Formula; System; Theory; Remark; Result
interstitial C near the interface of Al2O3 on 4H-SiC(0001); 4.4 Å into the 4H-SiC from interface 1, the Si face, (0001), of 4H-SiC against Al2O3, bonded to 1 C + 2 Si at charge +2, bonded to 1 C + 3 Si at charge -2; TASK; "one site in one model; the same calculation in HSE06 missed its lab check"; "+2/+1 trap level above the valence band edge of 4H-SiC 0.80 eV; +1/0 trap level above the valence band edge of 4H-SiC 1.35 eV; 0/-1 trap level above the valence band edge of 4H-SiC 2.02 eV; -1/-2 trap level above the valence band edge of 4H-SiC 2.44 eV"
a Si vacancy near the interface of SiO2 on 4H-SiC(1-100); 2.8 Å into the 4H-SiC from interface 1, at a site bonded to 4 C; TASK; "one site in one model; a metastable level in HSE06; the defect moves or rebonds away from this site; the same calculation in HSE06 missed its lab check"; "+1/0 trap level above the valence band edge of 4H-SiC 1.88 eV; 0/-1 trap level above the valence band edge of 4H-SiC 0.85 eV"